DFT results

We ran DFT (r2SCAN) on 4H-silicon carbide and found that its energy relative to the R3m phase is -0.05 meV atom⁻¹.